DFT results

Compound; Case; Method; Remark; Valence band edge referenced to the upper vacuum level [eV]; E_CBM w.r.t. the vacuum above the top surface [eV]
R-stacked bilayer of trigonal prismatic MoSe2 with the top-layer anions directly above the bottom-layer metal atoms; εxx = εyy = -4%, atomic planes listed from the bottom, A/B/C for anions and a/b/c for cations; optB86b-vdW; not checked against measurements; -5.319; -4.200